First-principles data

bromellite (BeO), Ru interstitial; G₀W₀@r2SCAN + r2SCAN relaxation energies (remark: a lower state may be missing; less sure for a partly filled d or f shell; an unsure finite-size correction; the host's gap may be too narrow; not converged with the cell's size; not checked against measurements); (3+/2+) thermodynamic transition level above the valence band edge 2.52 eV; (2+/1+) thermodynamic transition level above the valence band edge 5.94 eV; (2−/4−) thermodynamic transition level above the valence band edge 9.63 eV
gaseous SiOFBr, name: bromofluorooxosilicon; ωB97X-D3(BJ); silicon–oxygen distance 1.504 angstrom; silicon–fluorine distance 1.575 angstrom; silicon–bromine distance 2.152 angstrom; angle between the Si–Br and Si–F bonds 106 deg; angle between the Si–Br and Si–O bonds 127 deg; angle between the Si–F and Si–O bonds 126 deg
hydrogen interstitial in low-density a-InGaZnO$_4$ with a density of 5.53 g cm⁻³, H attached to Ga at a distance of 1.53 Å, q = -1, no O closer to H than the one at 2.35 Å; r²SCAN (remark: a learned potential made the glass; this method's wavenumbers just missed their lab check); highest harmonic vibrational frequency of H 2060 cm-1; Bader charge of H -0.38 e
gas-phase reaction e + SiCl$_2$(C$_2$H$_4$) → SiCl(C$_2$H$_4$) + Cl⁺ + 2e; ωB97M-V//ωB97X-D3(BJ) (remark: not checked against measurements); thermochemical onset at 0 K 17.53 eV
C [Fd$\bar{3}$m, No. 227], H interstitial, most stable geometry for each charge state; r²SCAN; V$_{rel}$ (q = 0) 5.0 Å³; slope of the defect formation energy versus biaxial strain in the (001) plane (tensile positive) for charge state 0 -251 meV/%; lowest slope of formation energy vs. tensile strain among defect orientations, uniaxial stress along [110], charge 0 -231 meV/%; dE_f/dε for uniaxial stress ∥ [110] (ε > 0 in tension, q = 0, max. over orientations) -16 meV/%
the reaction Si2H6* → SiH3SiH2* + H* on Ru(0001) precovered with 11.8 Si per nm², 1.02 nm² cell; harmonic transition-state theory on r2SCAN+rVV10//rev-vdW-DF2 (remark: the same calculation in rev-vdW-DF2 missed its lab check on clean surfaces' barriers; the surface itself rearranges; the layer rearranges into a lower form than its reference; the layer has a lower arrangement that the search missed); base-10 logarithm of the per-site reverse rate constant in s⁻¹ at 300 °C and unit coverages -3.8
gas-phase reaction SiH3Me + NH3 → SiH2Me(NH2) + H2; ωB97M(2)//PBE0-D3(BJ); reaction enthalpy at 298 K -36.3 kJ mol⁻¹
clean (10$\bar{1}$0) face of AlN, reaction Si (adatom) + Al (top layer) → Si (top layer) + Al (adatom) (an adatom's exchange into the top layer), 1.23 nm² slab cell; transition-state theory on RPBE//r2SCAN+rVV10 (remark: not checked against measurements); base-10 logarithm of the barrier-crossing rate constant in s⁻¹ at 1100 °C 6.8; base-10 logarithm of the barrier-crossing rate constant in s⁻¹ at 1350 °C 7.7; base-10 logarithm of the barrier-crossing rate constant in s⁻¹ at 1600 °C 8.4
rutile GeO2 [P42/mnm], interstitial Zn; HSE06 + a hydrogenic model with r2SCAN's band mass (remark: a lower state may be missing; the host's gap may be too narrow; this method missed its lab check); (2+/1+) thermodynamic transition level above the valence band edge 3.72 eV; (2+/1+) thermodynamic transition level below the conduction band edge 0.09 eV; (1+/0) thermodynamic transition level above the valence band edge 3.78 eV; (1+/0) thermodynamic transition level below the conduction band edge 0.02 eV
an antiparallel bilayer of WSi2N4 in AbBcBbA CbBaBbC stacking, sites lettered from the bottom, anions in capitals; optB86b-vdW (remark: not checked against measurements); VBM energy with the top-side vacuum level set to zero -5.282 eV; E$_C$ − E$_{vac}$,top -3.233 eV
bare Mo(110) slab, reaction Ru(EtCp)2 → C14H17Ru* + H* (by C-H scission; Ru(EtCp)2 = bis(ethylcyclopentadienyl)ruthenium) at a full inhibitor layer of pyridine (bound by pyridine → C5H4N* + ½ H2; 4.6 per nm²), less one molecule per cell,, supercell area 1.54 nm², p$_{gas}$ = 10 Pa; transition-state theory on optB88-vdW//r2SCAN+rVV10 (remark: not checked against measurements; assumes that the H is carried off; the inhibitors move aside, over an unknown barrier; with estimated vibrations); log10(r$_{net}$ / s⁻¹) per site at 150 °C, competing reactions neglected 0.8; log10(r$_{net}$ / s⁻¹) per site at 250 °C, competing reactions neglected 0.3; log10(r$_{net}$ / s⁻¹) per site at 350 °C, competing reactions neglected 0.1
gas-phase dissociative electron attachment e⁻ + Al(NEtMe)3 → Al(NEtMe)2⁻ + NEtMe; B2GP-PLYP-D3(BJ)//ωB97X-D3(BJ) (remark: not checked against measurements); thermochemical onset at 0 K 2.83 eV
crystalline Mo(C$_6$H$_6$)(CO)$_3$, molecular solid crystallizing in P21/m, primitive cell containing 2 formula units; rev-vdW-DF2; Mo-C bond length (avg.) 2.250 angstrom; shortest O···H contact between neighbouring molecules 2.48 angstrom; shortest C···H contact between neighbouring molecules 2.76 angstrom; shortest O···C contact between neighbouring molecules 3.10 angstrom; shortest Mo···C contact between neighbouring molecules 4.39 angstrom
gas-phase ion-pair formation e⁻ + RuEt(CO)2 → RuEt(CO)⁻ + CO⁺ + e⁻; CCSD(T)//ωB97X-D3(BJ) (remark: not checked against measurements; a ground state's spin is unsure); thermochemical onset at 0 K 14.66 eV
α-cristobalite SiO$_2$(101) with 4.9 Q³ silanols/nm², O atom (in C4H12NO3Si; bonded to 2 O) of the adsorbed product of the step O-SiMe2(NMe2)* + O3 → O-SiMe2(NMeCH2-OOOH)* (earlier: SiMe2(NMe2)2 binds at O-H and loses NMe2 as HNMe2), surface coverage 0.61 nm⁻²; HSE06 ΔSCF on r2SCAN+rVV10 geometries (remark: its lab check passed, but had no case like this; the product may have lower forms; less sure, as electrons probably drifted into a level that the hole pulls down); O 1s binding energy (referenced to the vacuum level of the adsorbate-free surface, calibrated to one measured line) 541.03 eV; O 1s binding energy shift relative to the substrate peak 3.08 eV
wurtzite-type AlN with boron substituted on 8.33% and lutetium on 8.33% of the cation sites, stress-free, Al$_{40}$B$_4$Lu$_4$N$_{48}$ SQS supercell, one configuration; LDA (remark: the same calculation in r2SCAN+rVV10 missed its lab check); high-frequency dielectric constant perpendicular to the c axis 4.87; high-frequency relative permittivity ε$_∞$ along c 5.01
β-ZrF$_4$(100) surface, reaction Zr* + 4 F* + 4 HBr(g) → Zr vacancy + ZrBr4(g) + 4 HF(g) at a top Zr atom (originally bonded to 6 F), lateral cell area of 1.54 nm²; rev-vdW-DF2//r2SCAN+rVV10 (remark: r2SCAN+rVV10 missed its lab check on which materials etch); overall ΔE per removed atom 3.41 eV
4H-SiC/SiO$_2$ heterostructure formed on the polar faces (model no. 2), Si atom (bonded to 3 C at 1.88 to 1.89 Å; 0.0 Å from the defect's centre; 0.8 Å into the 4H-SiC from the interface at the Si face (0001) of 4H-SiC) at a Si dangling bond (backed by three C) (charge 0; spin moment 1 μB; 0.8 Å into the 4H-SiC from the interface at the Si face (0001) of 4H-SiC) in a stack; r2SCAN ΔSCF on HSE06 geometries (remark: atoms' shifts narrowly missed their lab check; one small model of the interface; the mean of any spin-split line; the frozen core made Si's shifts 12% too large in test molecules); XPS binding-energy shift of Si 2p from the same atom's defect-free value -0.02 eV
the gas-phase dissociative ionization e⁻ + Ru(CO)4(N2) → Ru(CO)3(N2)⁺ + CO + 2 e⁻; ωB97M-V//ωB97X-D3(BJ) (remark: not checked against measurements; far from the other functionals); thermochemical onset at 0 K 8.12 eV
bare W(110) slab, (cyclopentadienyl)tris(dimethylamido)zirconium adsorbed on a full inhibitor layer of aniline (bound by aniline → C6H6N* + ½ H2; 2.0 per nm²), lateral cell area: 1.48 nm²; r2SCAN+rVV10 (remark: not checked against measurements; its electronic state is in doubt); adsorption energy of the intact molecule, negative when bound -1.12 eV
gaseous CH2BrI, name: bromoiodomethane; ωB97M-V without VV10//ωB97X-D3(BJ); permanent dipole moment (PDM) 1.29 D
an isolated pair of neutral Cs and Tl atoms, lowest electronic state found, head-on collision, by centre-of-mass energy; scalar-relativistic r2SCAN (remark: not checked against measurements); closest-approach distance at 300 eV 1.055 angstrom; closest-approach distance at 1000 eV 0.790 angstrom; closest-approach distance at 3000 eV 0.579 angstrom
substitutional O at one Te site next to a vacant Te site in the same Te plane of freestanding single-layer 2H-MoTe$_2$; HSE (remark: may be a broken-symmetry spin state; such sites, shapes and spins missed their lab check); total spin magnetization for charge state -1 1 μB
dissociation step *CCHCC → *CHC + *C2 on the (110) facet of CoAl terminated by both Al and Co; harmonic transition-state theory on optB88-vdW//rev-vdW-DF2 (remark: the same calculation in rev-vdW-DF2 missed its lab check on barriers; the program warned about an electronic state); base-10 logarithm of the per-site reverse rate constant in s⁻¹ at 300 °C and unit coverages 5.3